{"compound": "bismuth oxyselenide(101)", "space_group": "I4/mmm, no. 139", "system": "thickness t = 3.7 Å", "method": "DFT (PBEsol)", "ionization energy [eV]": 5.1, "lab value": "Bi2O2Se (I4/mmm): ionisation energy 5.1 eV (n-type, valence band level)"}
{"compound": "Mg2Cd2S2TeSe", "space_group": "Cmm2", "method": "PET-OMAD-S (machine-learned potential)", "volume [Å³/atom]": 27}
{"compound": "FeB-type titanium monosilicide(010)", "system": "thickness t = 5.4 Å", "method": "DFT (LDA)", "density of states within about 0.2 eV of the Fermi level [states/eV per atom]": 0.625}
{"compound": "InAlN2(11-20)", "space_group": "P3m1, no. 156", "system": "thickness t = 6.6 Å", "method": "HSE06@PBE", "ionization energy [eV]": 6.1}